DFT results

* gaseous Al(N(CH3)2)2(Me-amd), 10 Pa in 100 Pa of N2, Me-amd: N,N'-dimethylacetamidinate: unimolecular rate theory on r2SCAN-D4//PBE0-D3(BJ) (remark: the same calculation in ωB97M-V missed its lab check on main-group rates) log10 of the total one-step unimolecular decomposition rate in s⁻¹ (400 °C) -0.7